Computed values

At the DFT-r2SCAN level, HfZrSi₃ [Cc] (-1.2% biaxial strain parallel to (001)) shows a length of lattice vector a of 5.430 Å, a b lattice parameter of 13.13 Å, a unit-cell parameter c of 5.241 Å, a mass density of 7.316 g/cm³, an average nearest-neighbor distance ⟨d_NN⟩ of 2.569 Å and a distance from silicon to the closest atom in its first coordination shell of 2.451 Å. According to DFT-r2SCAN, Pb₃CdTe₄ [Imma] (-1.6% biaxial strain parallel to (100)) has a length of lattice vector a of 6.499 Å, a b lattice parameter of 6.388 Å, a unit-cell parameter c of 24.96 Å, a mass density of 7.975 g/cm³, an average nearest-neighbor distance ⟨d_NN⟩ of 3.053 Å and a distance from lead to the closest atom in its first coordination shell of 3.103 Å. At the PBE+U level, Mn2PbO4 [Ama2] shows a length of lattice vector a of 8.172 Å, a b lattice parameter of 10.49 Å and a unit-cell parameter c of 5.363 Å. At the DFT-PBEsol level, Pt₃Zn₃Sn₂ [Pmm2] ([100] axis strained uniaxially by -0.8%) shows a length of lattice vector a of 4.033 Å, a b lattice parameter of 5.727 Å, a unit-cell parameter c of 5.868 Å, a mass density of 12.48 g/cm³, an average nearest-neighbor distance ⟨d_NN⟩ of 2.640 Å and a distance from tin to the closest atom in its first coordination shell of 2.781 Å. At the DFT-PBEsol level, iron orthotantalate (FeTaO₄) [F222] ([100] axis strained uniaxially by +0.8%) shows a length of lattice vector a of 5.453 Å, a b lattice parameter of 5.454 Å, a unit-cell parameter c of 9.865 Å, a mass density of 6.809 g/cm³, an average nearest-neighbor distance ⟨d_NN⟩ of 1.970 Å and a distance from iron to the closest atom in its first coordination shell of 1.976 Å. According to DFT-PBE, EuPbS₂ [R-3m] has a length of lattice vector a of 4.213 Å, a unit-cell parameter c of 20.67 Å, a mass density of 6.636 g/cm³, an average nearest-neighbor distance ⟨d_NN⟩ of 2.957 Å, a distance from europium to the closest atom in its first coordination shell of 2.932 Å and a maximum distance from Eu to its first-shell neighbors of 2.932 Å. When PbS (cubic, Fm-3m) at ambient pressure is measured, a = 5.936 Å (299 K). When PbS (galena, Fm-3m) at ambient pressure is measured, the density is 7.57 g/cm³ (295.55 K, natural galena). At the DFT-PBEsol level, galena (lead monosulfide) [Fm-3m] (external pressure of 2 GPa) shows a length of lattice vector a of 5.841 Å, a mass density of 7.976 g/cm³, an average nearest-neighbor distance ⟨d_NN⟩ of 2.920 Å, a distance from lead to the closest atom in its first coordination shell of 2.920 Å, a maximum distance from Pb to its first-shell neighbors of 2.920 Å and a volume strain ε_V of -3.085 %. According to DFT-PBE, HfTiSi₂ [Pmn2₁] has a length of lattice vector a of 3.716 Å, a b lattice parameter of 6.715 Å, a unit-cell parameter c of 5.144 Å, a mass density of 7.311 g/cm³, an average nearest-neighbor distance ⟨d_NN⟩ of 2.534 Å and a distance from titanium to the closest atom in its first coordination shell of 2.584 Å.